First-principles data

Task: estimate the MACE-MPA-0 (machine-learned potential) result for Co(Sn) (q = 0) in Zr3CoAl3Sn2 [P31m] (27-atom cell, from the pure elements).
Answer: formation energy E_f -0.07 eV

Task: estimate the HSE06 hybrid DFT result for O(i) (q = 0) in GdSiO [C2/m] (24-atom cell, from the pure elements) (remark: doubtful: it includes the strain energy of another functional's geometry).
Answer: formation energy E_f -4.03 eV

Q: What does N12 give for V(K) (q = 0) (13-fold site) in K2Na2SSe [P4mm] (24-atom cell, from the pure elements) (remark: doubtful: it includes the strain energy of another functional's geometry)?
A: The formation energy E_f is 2.59 eV.

Task: estimate the r2SCAN meta-GGA result for a neutral Cu vacancy in LaCu4Al8 [Immm] (26-atom cell, from the pure elements).
Answer: formation energy E_f 1.08 eV

Task: estimate the PET-OMat-S (machine-learned potential) result for a neutral B vacancy (site 1 of 2) in In2B2PAs3 [Cm] (32-atom cell, from the pure elements).
Answer: formation energy E_f -1.63 eV

Q: What does PET-MAD-S 1.6 (machine-learned potential) give for Mg(Cd) (q = 0) (site 3 of 5) in MgCd5S2Te4 [P1] (24-atom cell, from the pure elements)?
A: The formation energy E_f is -1.19 eV.

Task: estimate the DFT-LDA result for P(i) (q = 0) in Ni12P5 [P-1] (34-atom cell, P-rich) (remark: doubtful: it includes the strain energy of another functional's geometry).
Answer: formation energy E_f 1.61 eV

Q: What does MS0 give for Au(Cr) (q = 0) in AuInCr4S8 [F-43m] (28-atom cell, from the pure elements) (remark: doubtful: it includes the strain energy of another functional's geometry)?
A: The formation energy E_f is 3.79 eV.

Q: What does BEEF-vdW give for In(Ag) (q = 0) (5-fold site) in La2Ag3Zn4In [P-4m2] (30-atom cell, from the pure elements) (remark: doubtful: it includes the strain energy of another functional's geometry)?
A: The formation energy E_f is -0.07 eV.

Q: What does HSE06 hybrid DFT give for Mn(P) (q = 0) (site 1 of 3) in La2MnIr3P4 [P-4m2] (30-atom cell, from the pure elements) (remark: doubtful: it includes the strain energy of another functional's geometry)?
A: The formation energy E_f is -3.48 eV.

Task: estimate the GGA-PBEsol result for Pt(Mo) (q = 0) (site 1 of 4) in Mo9Pt2Ag [P2/m] (24-atom cell, from the pure elements).
Answer: formation energy E_f -0.68 eV

Q: What does SevenNet-0 (machine-learned potential) give for H(i) (q = 0) in NbCrPt6 [P4/mmm] (32-atom cell, from the pure elements)?
A: The formation energy E_f is 0.53 eV.

Task: estimate the vdW-DF2 result for V(Al) (q = 0) in Hf2Ti3Al2C3 [R-3m] (40-atom cell, from the pure elements) (remark: doubtful: it includes the strain energy of another functional's geometry).
Answer: formation energy E_f 2.48 eV

Task: estimate the HSE06 hybrid DFT result for a neutral N vacancy (next to 2 Mo and 4 W) in WMo3N2 [P-4m2] (24-atom cell, from the pure elements) (remark: doubtful: it includes the strain energy of another functional's geometry).
Answer: formation energy E_f 0.49 eV

Task: estimate the GGA-PBEsol result for V(Al) (q = 0) (next to 8 Al and 4 Mo) in Mo2RuAl5 [P4/mmm] (32-atom cell, from the pure elements).
Answer: formation energy E_f 1.55 eV

Q: What does GGA-PBEsol give for V(Ni) (q = 0) in Hf3Ni4Si4 [Immm] (33-atom cell, from the pure elements)?
A: The formation energy E_f is 2.18 eV.

Task: estimate the HSE06 hybrid DFT result for Ge(i) (q = 0) in MgAl2GeN4 [Pm] (32-atom cell, from the pure elements) (remark: doubtful: it includes the strain energy of another functional's geometry).
Answer: formation energy E_f 8.61 eV

Task: estimate the HSE06 hybrid DFT result for P(As) (q = 0) (next to 4 Ga) in InGa3P2As2 [P3m1] (32-atom cell, from the pure elements) (remark: doubtful: it includes the strain energy of another functional's geometry).
Answer: formation energy E_f -0.02 eV

Task: estimate the r2SCAN meta-GGA result for Pd(Sb) (q = 0) (4-fold site) in UPdSb2 [P4/nmm] (32-atom cell, from the pure elements) (remark: doubtful: it includes the strain energy of another functional's geometry).
Answer: formation energy E_f -0.67 eV

Q: What does GGA-PBEsol give for V(Zn) (q = 0) in Mg3Zn2Sn [P4/mmm] (54-atom cell, from the pure elements)?
A: The formation energy E_f is 0.30 eV.

Q: What does MACE-MPA-0 (machine-learned potential) give for Ga(In) (q = 0) (site 1 of 2) in In2Ga2Al3Sb7 [P1] (28-atom cell, from the pure elements)?
A: The formation energy E_f is -0.08 eV.

Task: estimate the r2SCAN meta-GGA result for V(N) (q = 0) (site 4 of 8) in Y3Sc2In3N8 [Cm] (32-atom cell, from the pure elements).
Answer: formation energy E_f 2.80 eV

Task: estimate the DFT-LDA result for a neutral I-on-Cl antisite in ZrI2Cl [Amm2] (32-atom cell, from the pure elements) (remark: doubtful: it includes the strain energy of another functional's geometry).
Answer: formation energy E_f 0.73 eV

Task: estimate the GGA-PBEsol result for a neutral O interstitial in MgCd2Zn4Te7 [R3m] (42-atom cell, from the pure elements).
Answer: formation energy E_f -0.53 eV

Q: What does SevenNet-0 (machine-learned potential) give for Sn(Cu) (q = 0) (next to 8 Pd and 4 Sn) in Pd4Cu3Sn2 [C2/m] (36-atom cell, from the pure elements)?
A: The formation energy E_f is 0.16 eV.

Task: estimate the HSE06 hybrid DFT result for V(Ru) (q = 0) in La2RuPd [Fm-3m] (32-atom cell, from the pure elements) (remark: doubtful: it includes the strain energy of another functional's geometry).
Answer: formation energy E_f 0.13 eV

Q: What does SevenNet-l3i5 (machine-learned potential) give for a neutral Zr vacancy in ZrCo4P2 [P42/mnm] (28-atom cell, from the pure elements)?
A: The formation energy E_f is 3.57 eV.

Q: What does HSE06 hybrid DFT give for Ni(Co) (q = 0) (next to 11 Co and 1 Ni) in Co8Ni [I4/mmm] (27-atom cell, Co-rich) (remark: doubtful: it includes the strain energy of another functional's geometry)?
A: The formation energy E_f is 0.90 eV.

Q: What does AM05 give for a neutral H interstitial in Nb4VN5 [P-6m2] (40-atom cell, from the pure elements) (remark: doubtful: it includes the strain energy of another functional's geometry)?
A: The formation energy E_f is 0.65 eV.

Task: estimate the r2SCAN meta-GGA result for V(Al) (q = 0) in La3FeAl3Si2 [P31m] (27-atom cell, from the pure elements) (remark: doubtful: the cells may be in different spin or electronic states, so their differences needn't come from the stated change).
Answer: formation energy E_f 0.67 eV

Task: estimate the GGA-PBEsol result for a neutral Tl vacancy in NaTlS3 [Cm] (30-atom cell, from the pure elements).
Answer: formation energy E_f 1.15 eV

Q: What does HSE06+D3(BJ) give for Sb(P) (q = 0) in SbP (antimony phosphide) [P-1] (36-atom cell, P-rich) (remark: doubtful: it includes the strain energy of another functional's geometry)?
A: The formation energy E_f is -0.15 eV.